Calculated properties

- CuHfTa in P4/nmm, no. 129: DFT-r2SCAN mean Bader effective charge QB of Hf 1.12 e, mean Bader effective charge QB of Ta -0.38 e, mean Bader effective charge QB of Cu -0.74 e
- Au3InSn in Pmmn, no. 59: DFT-r2SCAN N(EF) 0.37 per eV per atom